Computed values

vdW-DF-cx run on Cs2AgYCl6 in Fm-3m, no. 225, window: 100 400 finished: frequency of the most intense Raman mode in the 100–400 cm⁻¹ range = 295 cm-1, highest zone-centre vibrational wavenumber excluding the longitudinal-optical (LO) shift = 295 cm-1
PBEsol, for the best-conducting or the mean polarisation run on SrPdCd2 in Cmcm, no. 63, wavelength: 532, thickness: 10 finished: lowest plasmon energy for the most conductive or the average polarisation = 7.90 eV
r2SCAN run on Heusler MgNi2In in Fm-3m finished: net magnetization = 0.00 μ_B/atom
r2SCAN run on LiMoO3 in R3c, no. 161 finished: plasma frequency anisotropy ωp,mid/ωp,max along the principal axes = 0.88, red-green coordinate a* minus yellow-blue coordinate b* = 34
r2SCAN run on TiRh in Cmcm finished: transport spin polarization (negative if minority spins dominate) = 0.0 %, smallest unscreened plasma frequency for any polarisation direction = 1.29 eV, largest principal plasma frequency = 3.08 eV, resistivity–mean free path product = 24.1 10⁻¹⁶ Ω m², minimum ρλ over the transport axes = 14.8 10⁻¹⁶ Ω m², resistivity times electron mean free path along the axis where the product is largest = 73.9 10⁻¹⁶ Ω m²
PBEsol run on theta-CuGa2 in P4/mmm finished: Allen–Dynes logarithmic average frequency = 13.4 meV, London penetration depth λL in the clean limit = 29 nm, clean-limit coherence length = 9912 nm, λ × mean-squared phonon energy = 97 meV²
phonons alone in r2SCAN, at 300 K run on HfSb in P2_13, no. 198 finished: r2SCAN electron mean free path at room temperature = 8.7 nm
PBEsol run on Li2Mo3Ir15 in Cmcm, no. 63 finished: net magnetization = 0.00 μ_B/atom
r2SCAN run on Th3Ru2Al4 in P-6, no. 174 finished: average volume per atom = 21.1 Å³ per atom
anisotropic Eliashberg theory in PBEsol run on SrYTl2 in Fm-3m finished: superconducting critical temperature Tc (anisotropic Migdal–Eliashberg) = 0.6 K
r2SCAN run on Cu2Al3 in P-3m1, no. 164 finished: E_f = -0.20 eV atom⁻¹
r2SCAN run on SrCaGe in Pnma, no. 62 finished: theoretical density = 3.63 g/cm^3, signed distance to the hull of all other phases (positive above) = -32 meV/atom, cohesion energy = 3.31 eV atom⁻¹